Within r2SCAN+rVV10, the band of the antisymmetric Si-C stretch of CH3 bonded to Si (mixed with the rock of CH3 bonded to Si; 3 modes per cell) on TMS-functionalized SiO₂(101) (α-cristobalite, 2.4 OTMS and 2.4 OH per nm²) (cell area 1.6 nm²) (remark: not checked against measurements; one of several forms of this termination; less sure, as it couples to atoms that were held) is found to have an IR intensity per cell with the field normal to the surface of 1.5 km/mol.
Within r2SCAN, a Si dangling bond (backed by two Si and one Ge, a centre of the Pb family) with added F near the interface of SiO2 on Si0.5Ge0.5(001) strained to Si (0.9 Å into the Si0.5Ge0.5 from interface 1) (remark: one site in one model; the site was built around H, so may be tight; a lower structure may be missing; not checked against measurements) is found to have a F passivation (binding) energy vs. interstitial F at 8.4 Å depth in Si₀.₅Ge₀.₅, EF − E_VBM = 0 in Si₀.₅Ge₀.₅, positive if bound of 2.87 eV, a dissociation energy to interstitial F 8.4 Å inside the Si₀.₅Ge₀.₅, Fermi level at the middle of the Si₀.₅Ge₀.₅ band gap of 2.82 eV and a binding energy (positive if bound) relative to interstitial F 8.4 Å into the Si₀.₅Ge₀.₅, Fermi level at the CBM of Si₀.₅Ge₀.₅ of 2.40 eV.
Within r2SCAN, a Ga atom (bonded to 4 O; 3.90 Å from the defect) at interstitial H (charge +1; as a hydroxyl; nearest metals Ga at 2.5 Å, Ga at 2.6 Å, Ga at 2.6 Å, Ga at 3.1 Å and Ga at 3.2 Å) in amorphous In-Ga-Zn oxide (In:Ga:Zn = 1:4:1) (remark: such values missed their lab check; a learned potential made the glass) is found to have a C_Q (e²qQ/h) of ⁷¹Ga of 16.6 MHz and a quadrupolar asymmetry of 0.17.
Within rev-vdW-DF2//r2SCAN+rVV10, the reaction GeH4(g) → GeH3* + H* (dissociative adsorption) at two neighbouring atoms of a step's edge (bare C and bare C) on 4H-polytype SiC, (0001) surface with bilayer steps, remaining dangling bonds terminated by H (2.62 nm² surface cell) (remark: r2SCAN+rVV10 missed its lab check on barriers; a spin crossing wasn't calculated; its electronic state is in doubt; the saddle covers only part of the step) is found to have an energy barrier measured from the adsorbed state of 0.06 eV, a relative energy of the transition state (zero = separated reactants) of -0.16 eV, a reverse activation energy of 3.52 eV and an overall barrier height, largest energy difference between any state and a later, higher one of 0.06 eV.
Within PBE0-D3(BJ)/SMD//B3LYP-D4, the wet chemical oxidation of the Si-Ge bond in SiGe (cluster model SiH(GeH₃)(OH)-GeH₃) by ClO⁻ in water (extra explicit H2O: 3, etchant: 1 mol/L, mechanism: one-step oxidation) (remark: this method missed its lab check) is found to have a G(reactant complex) − G(separated reactants) at 25 °C of 14.2 kJ/mol, a Gibbs energy of the transition state relative to the separated reactants (Si-O forms, Ge-O forms, Si-Ge breaks and O-Cl breaks, 25 °C) of 45.3 kJ/mol and a free energy of the product complex with respect to the isolated reactants at 25 °C of -399.1 kJ/mol.
Within HSE06, Er on the Zn site in orthorhombic MgZnO₂ in Pmc2₁ (chemically ordered alloy) is found to have a nearest-neighbour distance dNN of Er (neighbour: O), charge +1 of 2.11 Å and an off-center displacement of Er (charge state +1) of 0.11 Å.
Within rev-vdW-DF2, interstitial N in the subsurface region of the Mo/Si-terminated tetragonal MoSi₂(110) surface (5 N adatoms per cell (9.3 nm⁻²), the most weakly bound one moved to its preferred subsurface site no deeper than 2.15 Å while the rest remain adsorbed) (remark: the layer reconstructs the surface, and other reconstructions may be lower; a whole plane shifted sideways, so it may depend on the slab's size) is found to have a wavenumber ν̃ of the lowest of three localised nitrogen vibrations in a static lattice of 446 cm^-1, a frequency ν of the second stiffest of the three localized N modes with the host held fixed of 536 cm^-1 and a ν_max(N) (highest of 3 modes, fixed host) of 713 cm^-1.
Within ωB97M-V/SMD//B3LYP-D4 with 12 explicit outer waters plus a DLPNO-CCSD(T) correction found without them, the aqueous-phase conversion of [Ag(C₂H₈N₂)(H₂O)₂]⁺ to [Ag(C₂H₈N₂)(OH)] with release of H₂O and H⁺ (ligand, in any protonation state: ethylenediamine) (remark: the same calculation in ωB97M-V/SMD missed its lab check; the method's mean absolute error on like measurements is 1.9 log units) is found to have an acid dissociation exponent at 25 °C of 9.7.
Within r2SCAN with half a core hole, an O atom (neighbours Ga at 1.86 Å (which has 4 O), Ga at 1.96 Å (5 O), In at 2.24 Å (6 O), Ga at 2.33 Å (5 O)) in amorphous oxide with a metal composition of In:Ga:Zn = 2:1:3 (pristine structure from quench run 1, 1 eV line broadening, absolute energy scale set by the measured peak of ZnO) (remark: such values missed their lab check; a learned potential made the glass) is found to have an O K-edge onset energy (σ = 0.25 Mb) of 532.42 eV, a spectral centroid Ec of the oxygen K-edge absorption in the range 528 to 548 eV of 538.70 eV, a X-ray absorption peak energy Ep (O K edge, 1st of 2 peaks) of 535.0 eV and an O K-edge NEXAFS peak energy (2nd peak out of 2) of 541.3 eV.
Within r2SCAN+rVV10 with HSE06 band edges, Re on In's site in In3AlAs4 in P-43m (an ordered alloy) (remark: spin-orbit coupling matters here, and is left out; less sure for a partly filled d or f shell) is found to have a (0/+1) CTL above the VBM of 0.58 eV and a (0/+1) CTL below the CBM of 0.45 eV.
Within r2SCAN+rVV10 on r2SCAN geometries, an extra manganese atom in organosilicate glass (SiCOH) in which every Si bears one methyl group (q = +1 e, averaged over the simulation cells) (remark: not checked against measurements; the glass is a bond-switching model) is found to have an energy barrier to migrate 10 Å from the most stable site of 1.07 eV.
The P-Sb pair (P_Ge–Sb_Si) in zinc-blende SiGe (an ordered alloy, charge +1, spin 1/2, about C3v symmetry, nucleus: Sb with 3 Ge at 2.61 Å and 1 P at 2.76 Å, part of the defect, 2.76 Å from the atom with the most spin) was studied in HSE06 (remark: the isotropic part lacks core polarization), where its smallest-magnitude principal value of the ¹²¹Sb hyperfine tensor equals 2910 MHz, its principal component of the ¹²¹Sb hyperfine A tensor with the middle absolute value equals 2910 MHz and its largest-magnitude principal component of A(¹²¹Sb) equals 3287 MHz.
An ordered monolayer of the phosphonic acid C6H7O3P (R-PO(OH)2 → RPO3H* + ½ H2, R = phenyl) on pristine RuAl(110) (molecular coverage 3.99 nm⁻², 2 per periodic cell) was studied in optB88-vdW on rev-vdW-DF2 geometries (remark: not checked against measurements; r2SCAN+rVV10's magnetism here may be an artefact; noisy by about 0.05 eV), where its work function of the bare surface equals 4.92 eV.
The removal of one surface atom as SiI2(g) on I-adsorbed Si(100) (θ = 6.8 I/nm², clean starting surface: p(2×2), buckled dimers) (1.18 nm² surface cell) was studied in HSE06//r2SCAN+rVV10 (remark: not checked against measurements; an upper bound), where its energy of removal at the most favourable site found, using surface ligands where any are needed equals 4.44 eV.
Within HISS, an O dangling bond (backed by three Hf) with added H near the interface of amorphous HfO2 on monolayer MoS2 (1.5 Å deep in a-HfO₂, measured from interface 2) (remark: one site in one model; shallow levels aren't counted; a lower structure may be missing) is found to have an equilibrium defect charge for any Fermi-level position within the band gap of monolayer MoS₂ of 0.00 e.
An O atom (bonded to 1 Ga and 3 Zn at 1.83 to 2.47 Å) in amorphous Ga-Zn-O with Ga:Zn = 1:2 (defect-free, melt-quenched sample 4) was studied in r2SCAN with semicore states (remark: such values missed their lab check; a learned potential made the glass), where its ¹⁷O quadrupolar coupling constant C_Q equals 4.48 MHz.
Within rev-vdW-DF2, the band of the C-N stretch of N bonded to C and Mo (mixed with the Mo-N stretch of N bonded to C and Mo; the higher in wavenumber of 2 such; one mode per cell) at the reacting site after the step N-H* + Mo(NtBu)2(NMe2)2 → N-Mo(NtBu)2(NMe2)* + HNMe2 on β-Si₃N₄(0001) covered with NH₂ (6.0 nm⁻²) and NH (6.0 nm⁻²) (cell area 1.5 nm²) (remark: such values missed their lab check in r2SCAN+rVV10; the product may have lower forms) is found to have a harm. freq. of 1246 cm^-1.
In-N bond breaking by OH⁻(aq) in InN modeled as an In(OH)F(H₂O)-NHIn(OH)₂(H₂O) cluster (1 M etchant, +3 explicit H2O, hydrolytic cleavage) was studied in ωB97M-V/SMD//B3LYP-D4 (remark: this method missed its lab check; includes the metal's uptake of water; the metal may hold too few waters; forms with a further bridge, which can be much lower, were left out), where its electronic energy of the reactant complex relative to the isolated reactants equals -151.0 kJ/mol and its electronic energy of the exit-channel complex relative to the separated-reactant asymptote equals -150.3 kJ/mol.
one Se atom on free-standing monolayer h-BN with a four-atom hole (one N and its three neighbours) whose 6 rim atoms each carry one H was studied in r2SCAN+rVV10 (remark: the atom probably desorbs more easily than it passes), where its zero-point vibrational correction to the crossing barrier from the adsorbed minimum equals 0.00 eV.
An O atom (neighbours Zn at 1.95 Å (which has 4 O), Zn at 2.00 Å (4 O), In at 2.10 Å (5 O), Zn at 2.45 Å (3 O); 3.34 Å from the defect) at an O vacancy (charge 0; the missing O was bonded to 1 In and 2 Zn; nearest metals Zn at 1.6 Å, Zn at 1.6 Å, In at 1.9 Å, Zn at 3.3 Å and Zn at 3.4 Å) in amorphous In-Zn-O with In:Zn = 1:2 was studied in HSE06 ΔSCF on r2SCAN geometries (remark: not checked against measurements; a learned potential made the glass), where its O 1s core-level shift (CLS) from the mean O binding energy in the pristine film equals 0.14 eV.
the aqueous oxidation of the Ge-Si bond of GeH2-Si on an edge of a ten-atom cage cut from silicon and capped with H, as on a (100) face, with Si elsewhere (a cluster model of SiGe) by peracetic acid (alternative to the lowest reaction path found, via single-step oxidation, 3 extra explicit waters, c(etchant) = 1 mol/L) was studied in ωB97M-V/SMD//B3LYP-D4 (remark: this method missed its lab check; ωB97M-V's barriers for Ge and SiGe are far above those from measured etch rates), where its activation free energy at 25 °C (largest rise from the reactants or any earlier minimum) equals 118.4 kJ/mol.
amorphous Ta72Si18N10 (melt-quenched) was studied in PBEsol (remark: a learned potential made the glass), where its typical distance from each N atom to its closest N neighbor equals 3.20 Å, its typical N–Si distance (closest Si to each N) equals 3.34 Å, its typical N–Ta distance (closest Ta to each N) equals 2.07 Å, its typical distance from each Si atom to its closest Si neighbor equals 3.05 Å, its typical Si–Ta distance (closest Ta to each Si) equals 2.54 Å and its typical distance from each Ta atom to its closest Ta neighbor equals 2.76 Å.
Within RPBE//r2SCAN+rVV10, the reaction O-H* + InMe2(dmp) → O-InMe(dmp)* + CH4 (first ligand exchange; dmp = 3-dimethylaminopropyl) on OH-covered wurtzite ZnO(0001) with 5.6 bridging OH groups per nm² (1.08 nm² surface cell) (remark: r2SCAN+rVV10 missed its lab check on barriers; the polar slab has an unscreened field) is found to have an activation barrier from an intermediate of 1.06 eV, a relative energy of the transition state (zero = separated reactants) of 0.83 eV and a reverse reaction barrier relative to the adsorbed product state of 1.14 eV.
Within r2SCAN, Zn diffusion along the coincidence interface of Cu(111) with bcc Ta(110) (14:10 surface unit cells, twist angle 10.2°, in-plane strain in Ta of 3.1% and -2.7%) (remark: this method missed its lab check; an idealized interface) is found to have an energy of substitutional Zn relative to the lowest-energy Zn configuration there of 0.00 eV and an energy of the Zn–vacancy complex on Cu sites above the most stable Zn configuration there of 0.46 eV.